Calculated properties

ωB97X-D3(BJ) gives the gas-phase silylation CoCp(CO)2 + SiH4 → Co(SiH3)(CO)2 + CpH (remark: a ground state's spin is unsure) a Co-Si bond length in the first product (bond formed by the reaction) of 2.38 Å, a Mayer bond order (MBO) of the newly formed Co–Si bond in the first product of 0.85 and a Hirshfeld atomic charge of cobalt in product 1 of 0.11 e.

ωB97X-D3(BJ) predicts that gaseous Co(SiCl3)(CO)4⁺ (doublet, cation of: tetracarbonyl(trichlorosilyl)cobalt) has a cobalt–silicon distance of 2.314 Å, a distance from the Co centre to the nearest ligand C atom of 1.892 Å, a longest Co–C distance from the central atom to a ligand of 1.941 Å, a minimum C-Co-C angle of 96 deg, a maximum C-Co-C angle of 154 deg and a minimum C-Co-Si angle of 83 deg.

PBE0-D3(BJ) gives gaseous Co(SiH3)(CO)4 a R(Co-Si), central atom-ligand of 2.325 Å, a R(Co-C), central atom-ligand of 1.769 Å, an intrinsic atomic orbital charge on the central Co of 0.58 e and a Bader partial charge on the Co centre of 0.28 e.

ωB97X-D3(BJ) predicts that gaseous Co(SiCl3)(CO)2⁺ (doublet, cation of: dicarbonyl(trichlorosilyl)cobalt) has a cobalt–silicon distance of 2.211 Å, a distance from the Co centre to the nearest ligand C atom of 1.821 Å, a longest Co–C distance from the central atom to a ligand of 1.968 Å, an angle C-Co-C of 104 deg, a minimum C-Co-Si angle of 95 deg and a largest carbon–cobalt–silicon bond angle of 161 deg.